Computed values

| formula | symmetry | system | theory | result |
|---|---|---|---|---|
| Sr4Mn9O17 | C2 | - | r2SCAN | largest spin moment on one atom 4.240 μB |
| Nb4AlSiC2 | Pm, No. 6 | pressurized to 20 GPa | PBEsol | volume 12.7 Å³/atom |